{"compound": "titanium–zirconium neutral-atom pair in isolation", "system": "lowest-energy electronic solution found, vs. two non-interacting atoms", "method": "scalar-relativistic LDA", "remark": "not checked against measurements", "pair interaction energy at an interatomic distance of 0.25 Å [eV]": 9205.5, "pair interaction energy at an interatomic distance of 0.3 Å [eV]": 6091.0, "pair interaction energy at an interatomic distance of 0.35 Å [eV]": 4153.8, "pair interaction energy at an interatomic distance of 0.4 Å [eV]": 2857.7, "pair interaction energy at an interatomic distance of 0.45 Å [eV]": 2040.2, "pair interaction energy at an interatomic distance of 0.5 Å [eV]": 1500.5}
{"compound": "O interstitial in amorphous Ga-Zn-O (Ga:Zn = 5:1)", "system": "charge -1, with O bonded to Zn at 1.97 Å, Ga at 2.01 Å, Zn at 2.04 Å", "method": "r2SCAN", "remark": "a learned potential made the glass", "net charge on that O (Bader partitioning) [e]": -0.95}